{"compound": "C5H5NO3S", "space_group": "P21/c", "system": "at 6 GPa", "method": "PBEsol+D3", "electron band mass [m_e]": 1.67}
{"compound": "Sc5Ga3N8", "space_group": "C222", "method": "r²SCAN", "remark": "doubtful", "electron band mass [m_e]": 0.42}
{"compound": "NiAs-type BeSe", "system": "P = 2 GPa", "method": "HISS", "electron band mass [m_e]": 0.36}
{"compound": "Cd3Zn3S2Se4", "space_group": "P3m1", "method": "GGA-PBEsol", "electron band mass [m_e]": 0.09}
{"compound": "GaAl5P5As", "space_group": "P3m1", "method": "r²SCAN", "electron band mass [m_e]": 0.33}
{"compound": "Cs3NbO4", "space_group": "Imm2", "method": "HSE", "electron band mass [m_e]": 0.54}
{"compound": "C14H24Sn2", "space_group": "C2/m", "method": "HSE06+D3", "remark": "doubtful: two programs disagree under rVV10", "electron band mass [m_e]": 2.38}
{"compound": "LaYSn2Sb2O12", "space_group": "P31m", "system": "+2.25% biaxial strain in the (0001) plane", "method": "r²SCAN", "electron band mass [m_e]": 0.51}
{"compound": "Bi2O3", "space_group": "P-421c", "method": "MN12-L", "electron band mass [m_e]": 0.35}
{"compound": "Ag2Li2TiS4", "space_group": "Aem2", "method": "MS-B86bl", "electron band mass [m_e]": 1.34}
{"compound": "LiCdBN2", "space_group": "I-4m2", "system": "in the LiMgBN2 lattice", "method": "TASK", "electron band mass [m_e]": 0.47}
{"compound": "C5H4N2O2", "space_group": "P21/m", "system": "under uniaxial strain of -3% in the [010] direction", "method": "optB88-vdW", "remark": "doubtful: the result may have an error that comes from the set-up or the analysis", "electron band mass [m_e]": 3.48}
{"compound": "SrGaTaO5", "space_group": "C2/c", "system": "under uniaxial strain of +1.5% in the [010] direction", "method": "GGA-PBEsol", "electron band mass [m_e]": 0.63}
{"compound": "Rb3TeO3F3", "space_group": "R3", "method": "GGA-PBEsol", "electron band mass [m_e]": 0.68}
{"compound": "Li2O", "space_group": "Pnma", "system": "-3% biaxial strain in the (100) plane", "method": "AM05", "electron band mass [m_e]": 0.80}
{"compound": "Y3Lu3Ta2O14", "space_group": "C2", "system": "sheared by +1.2% between the [010] and [001] axes", "method": "GGA-PBEsol", "electron band mass [m_e]": 1.18}
{"compound": "X2-Y2SiO5", "system": "(010) biaxial strain, ε = +1.5%", "method": "GGA-PBEsol", "electron band mass [m_e]": 0.54}
{"compound": "SbGaO3", "space_group": "Pnma", "method": "LAK", "electron band mass [m_e]": 1.00}
{"compound": "Sc2GeO4", "space_group": "Fd-3m", "method": "mBJ", "electron band mass [m_e]": 1.28}
{"compound": "MnAt2", "space_group": "C2/m", "method": "r2SCAN+D3(BJ)", "electron band mass [m_e]": 0.75}
{"compound": "CS2", "space_group": "Pa-3", "method": "HISS", "electron band mass [m_e]": 1.83}
{"compound": "orthorhombic AgCNS", "method": "r²SCAN", "electron band mass [m_e]": 0.82}
{"compound": "Al2Te2S3", "space_group": "C2/m", "system": "in the Ga2Te2S3 lattice", "method": "PBEsol+D3", "remark": "doubtful: it relaxed to a cell whose proportions differ from the given one's by over 8%", "electron band mass [m_e]": 0.18}
{"compound": "Al6Si5", "space_group": "R-3c", "system": "under uniaxial strain of -1% in the [0001] direction", "method": "TPSS", "electron band mass [m_e]": 0.42}
{"compound": "Ga2Te3", "space_group": "I41md", "method": "r²SCAN", "electron band mass [m_e]": 0.38, "measured": "Ga2Te3 (α, cubic, F-43m): electron mass 0.39 m_e"}
{"compound": "MgHgZnTe3", "space_group": "Imm2", "system": "sheared by +1.8% between the [010] and [001] axes", "method": "r²SCAN", "electron band mass [m_e]": 0.10}
{"compound": "Al4InGaP4As2", "space_group": "Cm", "system": "under uniaxial strain of +4.5% in the [001] direction", "method": "GGA-PBEsol", "electron band mass [m_e]": 0.34}
{"compound": "Li2PdBr6", "space_group": "R-3", "method": "BEEF-vdW", "remark": "doubtful", "electron band mass [m_e]": 1.93}
{"compound": "CdMnSe2", "space_group": "Cm", "method": "r²SCAN", "electron band mass [m_e]": 0.17}
{"compound": "W2MoSe6", "space_group": "P-6m2", "system": "(0001) biaxial strain, ε = -0.75%", "method": "HSE06+D3", "electron band mass [m_e]": 0.51}
{"compound": "Cs2PbTe2", "space_group": "Ibam", "system": "(001) biaxial strain, ε = +2.4%", "method": "GGA-PBEsol", "remark": "doubtful", "electron band mass [m_e]": 1.07}
{"compound": "C13H10N4Te5", "space_group": "C2", "system": "+1.5% biaxial strain in the (010) plane", "method": "r2SCAN+D4+SOC", "remark": "doubtful", "electron band mass [m_e]": 2.97}